Calculated properties

Calculations on Cl [#12] with DD-RSH-CAM yield a calculated band gap of 4.8 eV. Calculations on TiScBr6 [#148] (lattice fixed to that of TiGaBr6) with rVV10 yield an average DOS within approximately ±0.2 eV of the Fermi level of 0.626 states/eV per atom, a spin polarisation in the vicinity of the Fermi level of 99.98 % and a largest local spin magnetic moment μ_spin of 0.882 μ_B.